Calculated properties

Q: What does r2SCAN give for Mg substituting for Cu at the (112)[1-10] symmetric tilt grain boundary in θ-CuAl2 (one solute atom per 0.83 nm²) (remark: not checked against measurements; the fracture surfaces are metastable)?
A: The Rice-Wang change in the work of separation per solute atom (negative if embrittling) (solute at its most stable site on either fracture surface) is -0.57 eV, the change in the work of separation per area (solute at its most stable site on either fracture surface) is -0.11 J/m² and the free-surface segregation energy from a substitutional site in bulk CuAl2 (negative if bound) (solute at its most stable site on either fracture surface) is -1.58 eV.

Task: estimate the RPBE result for the hcp Ru Σ13 (31-40)[0001] symmetric tilt grain boundary containing Ni (A = 0.83 nm² per solute) (remark: only its sign in r2SCAN was checked against measurements; the host has moments that may be an artifact).
Answer: Rice-Wang change in the work of separation per solute atom (negative if embrittling) (solute at its most stable site on either fracture surface) -0.34 eV

Q: What does r2SCAN give for Cr at the bcc Mo Σ3(110) twist grain boundary (A = 0.84 nm² per solute) (remark: only its sign was checked against measurements)?
A: The Rice-Wang change in the work of separation per solute atom (negative if embrittling) (solute at its most stable site on either fracture surface) is -0.31 eV and the change in the work of separation per area (solute at its most stable site on either fracture surface) is -0.06 J/m².

Q: What does r2SCAN give for F interstitial at the tetragonal-MoSi2(110)/Ru(0001) CSL interface (1 solute per 1.24 nm², 7:19 surface unit cell match, twist angle 4.2°, Ru strain 1.6% and 1.3%) (remark: this method missed its lab check; an idealized interface, with no sites tried inside the Ru; the conductor would break within itself first)?
A: The Rice-Wang change in the work of separation per solute atom (negative if embrittling) (solute on the MoSi2 fracture surface) is -4.02 eV and the change in the work of separation per area (solute on the MoSi2 fracture surface) is -0.52 J/m².

Q: What does PBEsol give for Zr substituting for Ti at the (113) twin boundary in C54 TiSi2 (one solute atom per 0.72 nm², with a the shortest axis and c the longest) (remark: not checked against measurements; the fracture surfaces are metastable)?
A: The Rice-Wang change in the work of separation per solute atom (negative if embrittling) (solute at its most stable site on either fracture surface) is -0.31 eV.

Task: estimate the PBEsol result for tantalum at the coincidence-lattice interface of rhodium (111) with the titanium-terminated (111) face of TiN (Γ = 1/1.00 atoms/nm², 16:13 interface supercell, twisted by 13.9°, TiN lattice strained -0.4% and -0.4%) (remark: the same calculation in r2SCAN missed its lab check; an idealized interface, with no sites tried inside the TiN; the conductor would break within itself first).
Answer: Rice-Wang change in the work of separation per solute atom (negative if embrittling) (solute on the Rh fracture surface) -0.41 eV

Q: What does RPBE give for Pd at the Σ5 (001) twist grain boundary in fcc Cu (one solute atom per 0.64 nm²) (remark: only its sign in r2SCAN was checked against measurements)?
A: The Rice-Wang change in the work of separation per solute atom (negative if embrittling) (solute at its most stable site on either fracture surface) is 0.16 eV.

Task: estimate the RPBE result for interfacial Si in coherently matched Ir(111)/Ru(0001) (1 solute per 0.77 nm², 1:1 surface unit cell match, twist angle 0°, Ru strain 0.5% and 0.5%) (remark: the same calculation in r2SCAN missed its lab check; an idealized interface, with no sites tried inside the Ru; the conductor would break within itself first).
Answer: Rice-Wang change in the work of separation per solute atom (negative if embrittling) (solute on the Ru fracture surface) -0.60 eV

Task: estimate the r2SCAN result for fcc Rh Σ3(111)[1-10] symmetrical tilt grain boundary with Zr solute (A = 0.75 nm² per solute) (remark: only its sign was checked against measurements; the host has moments that may be an artifact).
Answer: Rice-Wang change in the work of separation per solute atom (negative if embrittling) (solute at its most stable site on either fracture surface) -0.31 eV and change in the work of separation per area (solute at its most stable site on either fracture surface) -0.07 J/m²

Task: estimate the RPBE result for Ga at the Mo(001)/TiN(001) coincidence interface (Γ = 1/0.79 atoms/nm², 8:9 interface supercell, twisted by 45°, TiN lattice strained -0.7% and -0.7%) (remark: the same calculation in r2SCAN missed its lab check; an idealized interface, with no sites tried inside the TiN).
Answer: Rice-Wang change in the work of separation per solute atom (negative if embrittling) (solute on the TiN fracture surface) 2.26 eV

Task: estimate the r2SCAN result for O interstitial at the (11-21) twin boundary in WC-type TaN (A = 0.66 nm² per solute) (remark: not checked against measurements; the host has moments that may be an artifact).
Answer: Rice-Wang change in the work of separation per solute atom (negative if embrittling) (solute at its most stable site on either fracture surface) -4.35 eV, change in the work of separation per area (solute at its most stable site on either fracture surface) -1.06 J/m² and free-surface segregation energy from an interstitial site in bulk TaN (negative if bound) (solute at its most stable site on either fracture surface) -5.59 eV

Q: What does r2SCAN give for Ru-for-Co substitution at the Σ5 (310)[001] STGB of fluorite CoSi2 (A = 0.89 nm² per solute) (remark: not checked against measurements; the host has moments that may be an artifact; the fracture surfaces are metastable)?
A: The Rice-Wang change in the work of separation per solute atom (negative if embrittling) (solute at its most stable site on either fracture surface) is -0.55 eV, the change in the work of separation per area (solute at its most stable site on either fracture surface) is -0.10 J/m² and the free-surface segregation energy from a substitutional site in bulk CoSi2 (negative if bound) (solute at its most stable site on either fracture surface) is -1.90 eV.

Q: What does RPBE give for Si at the coincidence interface of Ru(0001) with β-Si3N4(0001) (one solute atom per 1.58 nm², matched at 25:3 surface cells, rotated by 30°, Si3N4 strained by 2.6% and 2.6%) (remark: the same calculation in r2SCAN missed its lab check; an idealized interface, with no sites tried inside the Si3N4; the fracture surfaces are metastable; includes a transfer of charge that parted faces wouldn't have)?
A: The Rice-Wang change in the work of separation per solute atom (negative if embrittling) (solute on the Si3N4 fracture surface) is 1.28 eV.

Q: What does RPBE give for Cr at the Mo(110)/TaN(0001) coincidence interface with Ta-terminated WC-type TaN (Γ = 1/1.05 atoms/nm², 15:14 interface supercell, twisted by 0.4°, TaN lattice strained 1.4% and -0.7%) (remark: the same calculation in r2SCAN missed its lab check; an idealized interface, with no sites tried inside the TaN)?
A: The Rice-Wang change in the work of separation per solute atom (negative if embrittling) (solute on the Mo fracture surface) is -0.01 eV.

Task: estimate the RPBE result for substitutional Cu on Mo sites at the (114)[1-10] symmetric tilt grain boundary of C11b-MoSi2 (A = 0.81 nm² per solute) (remark: not checked against measurements; the fracture surfaces are metastable).
Answer: Rice-Wang change in the work of separation per solute atom (negative if embrittling) (solute at its most stable site on either fracture surface) -1.56 eV

Q: What does RPBE give for Ni at the Rh(111)/TaN(0001) coincidence interface with Ta-terminated WC-type TaN (Γ = 1/1.00 atoms/nm², 16:13 interface supercell, twisted by 13.9°, TaN lattice strained 1.5% and 1.5%) (remark: the same calculation in r2SCAN missed its lab check; an idealized interface, with no sites tried inside the TaN; the conductor would break within itself first)?
A: The Rice-Wang change in the work of separation per solute atom (negative if embrittling) (solute on the Rh fracture surface) is 0.09 eV.

Q: What does RPBE give for S at the coincidence boundary between Ru (0001) and WC-prototype TaN (0001) terminated by N (Γ = 1/1.01 atoms/nm², 16:13 interface supercell, twisted by 13.9°, TaN lattice strained 2.2% and 2.2%) (remark: the same calculation in r2SCAN missed its lab check; an idealized interface, with no sites tried inside the TaN; the fracture surfaces are metastable)?
A: The Rice-Wang change in the work of separation per solute atom (negative if embrittling) (solute on the TaN fracture surface) is -1.54 eV.

Task: estimate the PBEsol result for substitutional P on the Al site at the RuAl(110)/Ti(0001) coincidence interface (1 solute per 1.26 nm², 10:18 surface unit cell match, twist angle 5.3°, Ti strain -2.2% and -4.2%) (remark: the same calculation in r2SCAN missed its lab check; an idealized interface, with no sites tried inside the Ti; the conductor would break within itself first).
Answer: Rice-Wang change in the work of separation per solute atom (negative if embrittling) (solute on the Ti fracture surface) 1.80 eV

Task: estimate the RPBE result for Mn substituting for Sc at the coincidence interface of Al3Sc(111) with Si-terminated 3C-SiC(111) (one solute atom per 1.16 nm², matched at 4:13 surface cells, rotated by 13.9°, SiC strained by 4.1% and 4.1%) (remark: the same calculation in r2SCAN missed its lab check; an idealized interface, with no sites tried inside the SiC; the conductor would break within itself first).
Answer: Rice-Wang change in the work of separation per solute atom (negative if embrittling) (solute on the Al3Sc fracture surface) 0.82 eV

Q: What does PBEsol give for Ir-site Ti at the [1-10] symmetric tilt Σ3 (112) grain boundary in CsCl-type IrAl (A = 0.88 nm² per solute) (remark: not checked against measurements)?
A: The Rice-Wang change in the work of separation per solute atom (negative if embrittling) (solute at its most stable site on either fracture surface) is -1.80 eV.

Task: estimate the r2SCAN result for Ni-site Co at the (111) twin boundary in NiSi (MnP structure type) (A = 1.14 nm² per solute) (remark: not checked against measurements; the cut leaves faces that lie above the crystal's plain ones).
Answer: Rice-Wang change in the work of separation per solute atom (negative if embrittling) (solute at its most stable site on either fracture surface) 0.07 eV, change in the work of separation per area (solute at its most stable site on either fracture surface) 0.01 J/m² and free-surface segregation energy from a substitutional site in bulk NiSi (negative if bound) (solute at its most stable site on either fracture surface) 0.13 eV

Q: What does PBEsol give for Ni segregated to the coincidence interface between Cu(111) and C-terminated 3C-SiC(-1-1-1) (Γ = 1/0.72 atoms/nm², 13:9 interface supercell, twisted by 13.9°, SiC lattice strained -1.4% and -1.4%) (remark: the same calculation in r2SCAN missed its lab check; an idealized interface, with no sites tried inside the SiC; includes a transfer of charge that parted faces wouldn't have)?
A: The Rice-Wang change in the work of separation per solute atom (negative if embrittling) (solute on the SiC fracture surface) is -0.01 eV.

Task: estimate the r2SCAN result for Rh-site Ag at the [1-10] symmetric tilt Σ3 (111) grain boundary in CsCl-type RhAl (A = 0.61 nm² per solute) (remark: not checked against measurements; the fracture surfaces are metastable).
Answer: Rice-Wang change in the work of separation per solute atom (negative if embrittling) (solute at its most stable site on either fracture surface) -1.70 eV, change in the work of separation per area (solute at its most stable site on either fracture surface) -0.44 J/m² and free-surface segregation energy from a substitutional site in bulk RhAl (negative if bound) (solute at its most stable site on either fracture surface) -2.99 eV

Task: estimate the RPBE result for Ta on the Co site at the CSL interface between Si-terminated CoSi2(111) and N-terminated TaN(0001) in the WC structure (Γ = 1/0.86 atoms/nm², 7:12 interface supercell, twisted by 10.9°, TaN lattice strained -2.2% and -2.2%) (remark: the same calculation in r2SCAN missed its lab check; an idealized interface, with no sites tried inside the TaN; may depend strongly on the coverage; a lower structure may exist; the clean interface may be only metastable; the conductor would break within itself first; the fracture surfaces are metastable).
Answer: Rice-Wang change in the work of separation per solute atom (negative if embrittling) (solute on the CoSi2 fracture surface) 2.28 eV

Task: estimate the PBEsol result for Mn substituting for Co at the coincidence interface of Si-terminated CoSi2(111) with N-terminated wurtzite AlN(000-1) (one solute atom per 1.10 nm², matched at 9:13 surface cells, rotated by 13.9°, AlN strained by 0.7% and 0.7%) (remark: the same calculation in r2SCAN missed its lab check; an idealized interface, with no sites tried inside the AlN; the conductor would break within itself first; includes a transfer of charge that parted faces wouldn't have).
Answer: Rice-Wang change in the work of separation per solute atom (negative if embrittling) (solute on the AlN fracture surface) -0.59 eV

Q: What does RPBE give for an Si-site B substitution at the coincidence interface joining tetragonal MoSi2(110) to O-terminated α-quartz-type SiO2(0001) (Γ = 1/1.59 atoms/nm², 9:7 interface supercell, twisted by 19°, SiO2 lattice strained 4.4% and 4%) (remark: the same calculation in r2SCAN missed its lab check; an idealized interface, with no sites tried inside the SiO2; the partner has distorted; the fracture surfaces are metastable; a lower, rearranged form isn't counted; the conductor would break within itself first; the bare oxygen-rich face may have a lower form)?
A: The Rice-Wang change in the work of separation per solute atom (negative if embrittling) (solute on the MoSi2 fracture surface) is 0.54 eV.

Q: What does PBEsol give for Mg segregated to the coincidence interface between Mo(110) and Si-terminated 3C-SiC(111) (Γ = 1/0.84 atoms/nm², 6:5 interface supercell, twisted by 19.5°, SiC lattice strained 2.3% and 0.2%) (remark: the same calculation in r2SCAN missed its lab check; an idealized interface, with no sites tried inside the SiC)?
A: The Rice-Wang change in the work of separation per solute atom (negative if embrittling) (solute on the Mo fracture surface) is -1.05 eV.

Q: What does r2SCAN give for Mn replacing Ru at the coincidence interface of RuAl(110) with O-terminated α-quartz SiO2(0001) (Γ = 1/1.26 atoms/nm², 10:6 interface supercell, twisted by 0°, SiO2 lattice strained 1.1% and -1%) (remark: this method missed its lab check; an idealized interface, with no sites tried inside the SiO2; the partner has distorted; the host has moments that may be an artifact; the interface was relaxed in a higher electronic state; the conductor would break within itself first; the fracture surfaces are metastable; the bare oxygen-rich face may have a lower form)?
A: The Rice-Wang change in the work of separation per solute atom (negative if embrittling) (solute on the RuAl fracture surface) is 0.63 eV and the change in the work of separation per area (solute on the RuAl fracture surface) is 0.08 J/m².

Task: estimate the PBEsol result for Ag at the Rh(111)/β-Si3N4(0001) coincidence interface (Γ = 1/1.56 atoms/nm², 25:3 interface supercell, twisted by 30°, Si3N4 lattice strained 2% and 2%) (remark: the same calculation in r2SCAN missed its lab check; an idealized interface, with no sites tried inside the Si3N4; the fracture surfaces are metastable).
Answer: Rice-Wang change in the work of separation per solute atom (negative if embrittling) (solute on the Rh fracture surface) -0.04 eV

Task: estimate the r2SCAN result for Li at the Cu(111)/Ru(0001) coincidence interface (1 solute per 0.72 nm², 13:12 surface unit cell match, twist angle 16.1°, Ru strain -2.7% and -2.7%) (remark: this method missed its lab check; an idealized interface, with no sites tried inside the Ru; the conductor would break within itself first).
Answer: Rice-Wang change in the work of separation per solute atom (negative if embrittling) (solute on the Ru fracture surface) -0.91 eV and change in the work of separation per area (solute on the Ru fracture surface) -0.20 J/m²

Q: What does RPBE give for Ru at the coincidence-site interface joining Ir(111) to TiN(001) (Γ = 1/1.02 atoms/nm², 16:11 interface supercell, twisted by 4.3°, TiN lattice strained 3.6% and 0.3%) (remark: the same calculation in r2SCAN missed its lab check; an idealized interface, with no sites tried inside the TiN)?
A: The Rice-Wang change in the work of separation per solute atom (negative if embrittling) (solute on the TiN fracture surface) is 2.96 eV.

Q: What does r2SCAN give for Ni on an interfacial Ti site (coherent interface, C54 TiSi2(001) / O-terminated α-quartz SiO2(0001)) (a single solute atom per 0.59 nm², 1:1 in-plane cell ratio, misoriented by 0.1°, SiO2 strained -2.9%/-3.4%, shortest axis taken as a and longest as c) (remark: this method missed its lab check; an idealized interface, with no sites tried inside the SiO2; the host has moments that may be an artifact; the conductor would break within itself first; the fracture surfaces are metastable; the bare oxygen-rich face may have a lower form)?
A: The Rice-Wang change in the work of separation per solute atom (negative if embrittling) (solute on the TiSi2 fracture surface) is -1.40 eV and the change in the work of separation per area (solute on the TiSi2 fracture surface) is -0.38 J/m².